Calculated properties

At the r2SCAN meta-GGA level, a (01-18)-oriented TiZr2MgN4 surface (R-3m) shows a surface energy of 1.38 J/m^2. According to r2SCAN meta-GGA, a (01-18)-oriented Ni7Sc3B2 surface (R-3m) (non-spin-polarized) has a surface energy of 2.16 J/m^2. According to r2SCAN meta-GGA, the (102) surface of Ca2Pt (Pnma) has a surface energy of 0.71 J/m^2. According to r2SCAN meta-GGA, a (010)-oriented La4Si4O13 surface (P-1) has a surface energy of 0.78 J/m^2.